Calculated properties

We ran GGA-PBE on Li3CaMnP3 in R-3, #148 and found that its calculated density is 2.381 g/cc, its average distance from each atom to its closest neighbor is 2.397 Å, its a-axis length is 6.841 Å, its lattice parameter c is 21.55 Å and its average first-shell bond length around the P site is 2.196 Å.
When Ti in Im-3m is calculated with GGA-PBEsol, the calculated density is 4.815 g/cc and the a-axis length is 3.208 Å. In the lab, Ti (Im-3m) shows a density of 4.35 g/cm³ (β, bcc, high-temperature phase) and a = 3.306 Å (β, bcc, high-temperature phase, above 880 °C).
We ran GGA-PBE on LuNi4Sn in F-43m, #216 (under biaxial strain of +1% in the (001) plane) and found that its calculated density is 10.13 g/cc, its average distance from each atom to its closest neighbor is 2.606 Å, its shortest bond length from Ni to its first coordination sphere is 2.469 Å, its d_max from Ni to its first coordination shell is 2.504 Å and its out-of-plane strain normal to (001) is -1.170 %.
When Cd5BeS3Se3 in P3m1, #156 is calculated with GGA-PBEsol, the calculated density is 5.111 g/cc, the average distance from each atom to its closest neighbor is 2.456 Å, the a-axis length is 4.090 Å, the lattice parameter c is 20.27 Å and the Be-site bond length averaged over the 4 nearest neighbours is 2.343 Å.